Calculated properties

Fe–Ga–B metallic glass (68 at.% Fe, 5 at.% Ga and 27 at.% B) by r2SCAN meta-GGA (remark: a learned potential made the glass) → harmonic heat capacity at 100 K 0.223 J/g·K, harmonic heat capacity at 150 K 0.327 J/g·K, harmonic heat capacity at 200 K 0.394 J/g·K, harmonic heat capacity at 250 K 0.438 J/g·K, harmonic heat capacity at 300 K 0.468 J/g·K, harmonic heat capacity at 400 K 0.503 J/g·K
amorphous C46N30Si24 at 2.791 g/cm³ by r2SCAN+rVV10 (remark: a learned potential made the glass) → harmonic heat capacity at 500 K 1.06 J/g·K, harmonic heat capacity at 600 K 1.16 J/g·K
a-Si0.56Al0.38Ca0.06Ox by r2SCAN+rVV10 (remark: a learned potential made the glass) → harmonic heat capacity at 100 K 0.264 J/g·K, harmonic heat capacity at 150 K 0.420 J/g·K, harmonic heat capacity at 200 K 0.552 J/g·K, harmonic heat capacity at 250 K 0.662 J/g·K, harmonic heat capacity at 300 K 0.753 J/g·K, harmonic heat capacity at 400 K 0.887 J/g·K
amorphous silicon germanium oxide (Ge/(Si+Ge) = 0.35) by r2SCAN+rVV10 (remark: a learned potential made the glass) → harmonic heat capacity at 500 K 0.796 J/g·K, harmonic heat capacity at 600 K 0.843 J/g·K
a-Si0.65Y0.24Al0.11Ox by r2SCAN+rVV10 (remark: a learned potential made the glass) → harmonic heat capacity at 500 K 0.800 J/g·K, harmonic heat capacity at 600 K 0.846 J/g·K
amorphous Al61Mg17B14Si8 oxide by r2SCAN+rVV10 (remark: a learned potential made the glass) → harmonic heat capacity at 100 K 0.251 J/g·K, harmonic heat capacity at 150 K 0.427 J/g·K, harmonic heat capacity at 200 K 0.581 J/g·K, harmonic heat capacity at 250 K 0.707 J/g·K, harmonic heat capacity at 300 K 0.809 J/g·K, harmonic heat capacity at 400 K 0.954 J/g·K
Mo–Al–B metallic glass (46 at.% Mo, 20 at.% Al and 34 at.% B) by r2SCAN meta-GGA (remark: a learned potential made the glass) → harmonic heat capacity at 500 K 0.428 J/g·K, harmonic heat capacity at 600 K 0.439 J/g·K
a-Sn–As–Sb–Te (15 at.% Sn, 22 at.% As, 27 at.% Sb and 36 at.% Te) by r2SCAN+rVV10 (remark: a learned potential made the glass) → harmonic heat capacity at 500 K 0.218 J/g·K, harmonic heat capacity at 600 K 0.219 J/g·K
a-Zn0.74Mg0.15Zr0.11Ox by r2SCAN+rVV10 (remark: a learned potential made the glass) → harmonic heat capacity at 100 K 0.237 J/g·K, harmonic heat capacity at 150 K 0.344 J/g·K, harmonic heat capacity at 200 K 0.425 J/g·K, harmonic heat capacity at 250 K 0.483 J/g·K, harmonic heat capacity at 300 K 0.524 J/g·K, harmonic heat capacity at 400 K 0.574 J/g·K
amorphous silicon-nitrogen (76 at.% Si and 24 at.% N, 2.488 g/cc) by r2SCAN+rVV10 (remark: a learned potential made the glass) → harmonic heat capacity at 500 K 0.877 J/g·K, harmonic heat capacity at 600 K 0.912 J/g·K
amorphous Hf-doped ZrO2 (6 cation % Hf) by r2SCAN+rVV10 (remark: a learned potential made the glass) → harmonic heat capacity at 500 K 0.521 J/g·K, harmonic heat capacity at 600 K 0.538 J/g·K
Fe–Zr–Co–Si metallic glass (65 at.% Fe, 20 at.% Zr, 9 at.% Co and 6 at.% Si) by r2SCAN meta-GGA (remark: a learned potential made the glass) → harmonic heat capacity at 100 K 0.233 J/g·K, harmonic heat capacity at 150 K 0.306 J/g·K, harmonic heat capacity at 200 K 0.343 J/g·K, harmonic heat capacity at 250 K 0.363 J/g·K, harmonic heat capacity at 300 K 0.375 J/g·K, harmonic heat capacity at 400 K 0.388 J/g·K
a-Zr0.57Sc0.35Sr0.08Ox by r2SCAN+rVV10 (remark: a learned potential made the glass) → harmonic heat capacity at 500 K 0.600 J/g·K, harmonic heat capacity at 600 K 0.619 J/g·K
amorphous Ge32Te40Se28 by r2SCAN+rVV10 (remark: a learned potential made the glass) → harmonic heat capacity at 500 K 0.255 J/g·K, harmonic heat capacity at 600 K 0.256 J/g·K
a-In0.54Sn0.31Zr0.15Ox by r2SCAN+rVV10 (remark: a learned potential made the glass) → harmonic heat capacity at 100 K 0.163 J/g·K, harmonic heat capacity at 150 K 0.241 J/g·K, harmonic heat capacity at 200 K 0.301 J/g·K, harmonic heat capacity at 250 K 0.345 J/g·K, harmonic heat capacity at 300 K 0.377 J/g·K, harmonic heat capacity at 400 K 0.416 J/g·K
a-Ge–Te–Se (50 at.% Ge, 23 at.% Te and 27 at.% Se) by r2SCAN+rVV10 (remark: a learned potential made the glass) → harmonic heat capacity at 100 K 0.212 J/g·K, harmonic heat capacity at 150 K 0.247 J/g·K, harmonic heat capacity at 200 K 0.263 J/g·K, harmonic heat capacity at 250 K 0.271 J/g·K, harmonic heat capacity at 300 K 0.275 J/g·K, harmonic heat capacity at 400 K 0.280 J/g·K